First-principles data

Compound  Space group  Case  Functional  Result
Ca₅In₂  C2/c  Hg(In) defect, substitution level 1/8  DFT (r2SCAN)  D(E) averaged from about 0.4 eV below to about 0.4 eV above EF 0.612 states/eV per atom
HfTa4C2N2  C2/m  -  DFT (r2SCAN)  D(E) averaged from about 0.4 eV below to about 0.4 eV above EF 0.356 states/eV per atom; energy relative to the composition-weighted average of HfTa₄N₄ and HfTa₄C₄ in their I4/m forms 8.338 meV atom⁻¹
AgBi₂F₈  C2/m  v(F)⁰ defect (next to 2 Ag), supercell of 33 atoms  r²SCAN+D3(BJ)-ATM  D(E) averaged from about 0.4 eV below to about 0.4 eV above EF 0.165 states/eV per atom
LaYAuSi₃  Fmmm  Ca(La) defect, substitution level 1/4  AM05  D(E) averaged from about 0.4 eV below to about 0.4 eV above EF 0.360 states/eV per atom
CoCuIn₂  P6/mmm  Cu(In)⁰ defect (next to 6 Co), supercell of 36 atoms  r²SCAN+rVV10  D(E) averaged from about 0.4 eV below to about 0.4 eV above EF 0.346 states/eV per atom; spin polarization near the Fermi level -22.60 %; largest atomic spin magnetic moment 1.724 μB
Ba₂Sr₂Zn  Fmmm  -  vdW-DF3-opt1  D(E) averaged from about 0.4 eV below to about 0.4 eV above EF 1.215 states/eV per atom
Mn₂FeGe  P4/mmm  Ti(Mn) defect, substitution level 1/16  DFT-PBEsol  D(E) averaged from about 0.4 eV below to about 0.4 eV above EF 0.812 states/eV per atom; spin polarization near the Fermi level 15.76 %; cell spin magnetic moment 43.78 μB; largest atomic spin magnetic moment 2.106 μB
W₂Ir₅Pt  Amm2  -  OFR2  D(E) averaged from about 0.4 eV below to about 0.4 eV above EF 0.674 states/eV per atom
A15 niobium-germanium  -  Re(Nb) defect, substitution level 1/24  DFT (LDA)  D(E) averaged from about 0.4 eV below to about 0.4 eV above EF 1.035 states/eV per atom
MgTaPd₆  P4/mmm  Cu(Mg) defect, substitution level 1/4  DFT-PBEsol  D(E) averaged from about 0.4 eV below to about 0.4 eV above EF 0.579 states/eV per atom
ZrSnS₃Te  P3m1  -  DFT (r2SCAN)  D(E) averaged from about 0.4 eV below to about 0.4 eV above EF 0.131 states/eV per atom
Pd₅Al₃  Pbam  Cd(Pd) defect (next to 6 Al and 7 Pd), substitution level 1/20  DFT (r2SCAN)  D(E) averaged from about 0.4 eV below to about 0.4 eV above EF 0.332 states/eV per atom
L12 PdCu₃  Pm-3m  -  vdW-DF2  D(E) averaged from about 0.4 eV below to about 0.4 eV above EF 0.337 states/eV per atom
Ti₅In₆  Immm  v(Ti)⁰ defect (site 3 of 3), supercell of 33 atoms  HISS  D(E) averaged from about 0.4 eV below to about 0.4 eV above EF 0.473 states/eV per atom
Mo6NiRh  Pm-3  -  DFT-PBEsol  D(E) averaged from about 0.4 eV below to about 0.4 eV above EF 1.151 states/eV per atom; isotropic shear modulus μ (Hill approximation) 105.4 GPa; Young's modulus E in the Hill approximation 280.7 GPa; energy relative to the composition-weighted average of Mo₃Rh and Mo₃Ni in their Pm-3n forms 6.992 meV atom⁻¹; VRH Poisson's ratio 0.331; longitudinal wave speed cL in a polycrystal 6.297 km/s
C15b Laves phase MgCu₄Sn  -  Zn(Sn) defect, substitution level 1/4  DFT (LDA)  D(E) averaged from about 0.4 eV below to about 0.4 eV above EF 0.326 states/eV per atom